methylated a-SiO2 slab modeling SiOCH, bearing 2.8 Si-CH3 groups and 1.4 OH groups per nm², reaction BuPO3H2 → O2P(OH)Bu* + H* (by O-H scission, opening one of the surface's Si-O bonds; BuPO3H2 = butylphosphonic acid), 1.45 nm² cell by r2SCAN+rVV10 (remark: one patch of a glass that a learned potential made; the slab may have a lower form) -> Bader charge of the reacting Si atom at the transition state 3.22 e, Bader charge of the reacting H atom at the transition state 0.65 e
a-Si3N4 with an areal density of 4.3 per nm² for NH2 and 4.3 per nm² for NH, reaction C2H5S2* + H* → ethanedithiol at a full inhibitor layer of 1,2-ethanedithiol (bound by ethanedithiol + NH2* → C2H5S2* + NH3; 3.4 per nm²), 1.16 nm² cell by r2SCAN+rVV10 (remark: one patch of a glass that a learned potential made; the reference surface relaxed to a lower form; the slab has a lower form) -> Bader charge of the reacting Si atom at the transition state 3.09 e, Bader charge of the reacting N atom at the transition state -2.24 e, Bader charge of the reacting H atom at the transition state 0.27 e, Bader charge of the reacting S atom at the transition state -0.46 e